Computed values

Crystal & Space group & System & Method & Remark & Result \\
\hline
SnLi$_{2}$Se$_{2}$Te & Cmc2$_{1}$ & at 0.5 GPa & DFT (PBEsol) & - & calculated band gap 1.42 eV \\
IrCuO4 & Cmmm & - & DFT (PBEsol) & doubtful & bulk modulus 184 GPa \\
Ca4Mg2As2BiSb & Cm & +1% uniaxial strain along [001] & r2SCAN meta-GGA & - & volume 28.6 Å³/atom \\
Al4As3Sb & R3m & - & HSE06 hybrid DFT & - & electron effective mass 0.32 m_e \\
AlWTi$_{2}$ & P4/mmm & - & PET-MAD-S 1.6 (machine-learned potential) & without LO-TO splitting & highest zone-center phonon 319 cm-1 \\
AlGaPSb & P-4m2 & - & WC & - & hole mass (harmonic mean over directions) 0.151 m_e \\
W$_{2}$Sc$_{2}$BC$_{2}$ & P1 & (001) plane strained biaxially by -1.6% & SevenNet-l3i5 (machine-learned potential) & - & volume 13.2 Å³/atom \\
Zn$_{2}$Rh$_{3}$Ba & P6/mmm & - & PET-OMat-S (machine-learned potential) & - & volume 18.7 Å³/atom \\
Bi$_{2}$In$_{2}$Au$_{5}$Co & P3m1 & - & r2SCAN meta-GGA & - & lattice constant a 4.486 Å; lattice constant c 12.55 Å; density 12.84 g/cm³; mean distance to the nearest neighbour 2.751 Å; shortest distance from Au to its first shell of neighbours 2.731 Å; longest distance from Au to its first shell of neighbours 3.524 Å \\
Mo$_{4}$TaTi & Cmmm & - & SCAN & - & density of states within about 0.2 eV of the Fermi level 0.564 states/eV per atom \\
Ga$_{3}$AlCu$_{4}$O$_{8}$ & P1 & - & HSE06 hybrid DFT & - & calculated band gap 1.49 eV \\
MnBaSb$_{2}$O$_{8}$ & C2/m & ferromagnetic alignment & DFT (PBEsol) & - & lattice constant a 8.356 Å; lattice constant b 5.554 Å; lattice constant c 7.723 Å; density 5.235 g/cm³; mean distance to the nearest neighbour 1.942 Å \\